Computed values

rev-vdW-DF2 predicts that the surface reaction OH(ads) → H(ads) + O(ads) on Mo(321) has a length of the breaking O-H bond in the transition state of 1.29 Å, an imaginary frequency of the transition state (magnitude, rigid slab) of 1395 1/cm, a net adsorbate charge at the transition state from Bader analysis of -0.95 e and a change in forward activation energy on including zero-point energy of -0.17 eV. rev-vdW-DF2 predicts that the reaction acac* + HCOOH* → Hacac* + HCOO* on Ni(111) (Hacac: acetylacetone (enol), acac: acetylacetonate) has a length of the breaking O-H bond in the transition state of 1.24 Å, a forming O-H bond distance at the TS of 1.19 Å, an imaginary frequency of the transition state (magnitude, rigid slab) of 393 1/cm, a net adsorbate charge at the transition state from Bader analysis of -1.10 e and a change in forward activation energy on including zero-point energy of -0.09 eV. rev-vdW-DF2 predicts that CH3OH* dissociation into CH3O* and H* on the Si-terminated C49-TiSi2(021) surface (a < c < b) has a length of the breaking O-H bond in the transition state of 1.22 Å, an imaginary frequency of the transition state (magnitude, rigid slab) of 1164 1/cm, a net adsorbate charge at the transition state from Bader analysis of -0.41 e and a change in forward activation energy on including zero-point energy of -0.17 eV. rev-vdW-DF2 predicts that the dissociation of adsorbed CHC(C)OH into adsorbed CHC(C)O and H on Cu(111) has a length of the breaking O-H bond in the transition state of 1.48 Å, an imaginary frequency of the transition state (magnitude, rigid slab) of 1220 1/cm, a net adsorbate charge at the transition state from Bader analysis of -0.96 e and a change in forward activation energy on including zero-point energy of -0.26 eV. rev-vdW-DF2 predicts that COH(ads) → CO(ads) + H(ads) on Si-terminated tetragonal WSi2(112) has a length of the breaking O-H bond in the transition state of 1.36 Å, an imaginary frequency of the transition state (magnitude, rigid slab) of 1396 1/cm, a net adsorbate charge at the transition state from Bader analysis of -1.39 e and a change in forward activation energy on including zero-point energy of -0.18 eV. rev-vdW-DF2 predicts that the reaction CH3OH* → CH3O* + H* on Si-terminated CoSi2(111) has a length of the breaking O-H bond in the transition state of 1.29 Å, an imaginary frequency of the transition state (magnitude, rigid slab) of 1174 1/cm, a net adsorbate charge at the transition state from Bader analysis of -0.42 e and a change in forward activation energy on including zero-point energy of -0.19 eV. rev-vdW-DF2 predicts that H2O(ads) → OH(ads) + H(ads) on Ir(111) at an O precoverage of 9.7 nm⁻² (1.03 nm² cell) (remark: the layer rearranges into a higher form than its reference, and a lower one may exist; the search may have missed a lower arrangement of the layer) has a length of the breaking O-H bond in the transition state of 1.57 Å, an imaginary frequency of the transition state (magnitude, rigid slab) of 494 1/cm, a net adsorbate charge at the transition state from Bader analysis of -0.18 e and a change in forward activation energy on including zero-point energy of -0.17 eV. rev-vdW-DF2 predicts that MeC(NMe)2* + H2O* → MeC(NMe)(NHMe)* + OH* on Ru(10-11) (HMe-amd: N,N'-dimethylacetamidine, Me-amd: N,N'-dimethylacetamidinate) has a length of the breaking O-H bond in the transition state of 1.03 Å, a forming N-H bond distance at the TS of 1.71 Å, an imaginary frequency of the transition state (magnitude, rigid slab) of 162 1/cm, a net adsorbate charge at the transition state from Bader analysis of -0.70 e and a change in forward activation energy on including zero-point energy of -0.02 eV. rev-vdW-DF2 predicts that CH2OH(ads) → HCHO(ads) + H(ads) on Si-terminated tetragonal MoSi2(112) has a length of the breaking O-H bond in the transition state of 1.29 Å, an imaginary frequency of the transition state (magnitude, rigid slab) of 1238 1/cm, a net adsorbate charge at the transition state from Bader analysis of -1.07 e and a change in forward activation energy on including zero-point energy of -0.16 eV. rev-vdW-DF2 predicts that the reaction CH3CH2OH* + Cl* → CH3CH2O* + HCl* on Rh(111) precovered with 6.0 Cl per nm² (1.01 nm² cell) has a length of the breaking O-H bond in the transition state of 1.54 Å, a forming H-Cl bond distance at the TS of 1.37 Å, an imaginary frequency of the transition state (magnitude, rigid slab) of 73 1/cm, a net adsorbate charge at the transition state from Bader analysis of -0.44 e and a change in forward activation energy on including zero-point energy of -0.12 eV. rev-vdW-DF2 predicts that the reaction H2O* → OH* + H* on Al/Sc-terminated Al3Sc(111) has a length of the breaking O-H bond in the transition state of 1.38 Å, an imaginary frequency of the transition state (magnitude, rigid slab) of 1237 1/cm, a net adsorbate charge at the transition state from Bader analysis of -0.80 e and a change in forward activation energy on including zero-point energy of -0.19 eV. rev-vdW-DF2 predicts that dissociation of adsorbed CH3OH into CH3O* and H* on Si-terminated Mo3Si(110) has a length of the breaking O-H bond in the transition state of 1.35 Å, an imaginary frequency of the transition state (magnitude, rigid slab) of 1313 1/cm, a net adsorbate charge at the transition state from Bader analysis of -0.56 e and a change in forward activation energy on including zero-point energy of -0.22 eV.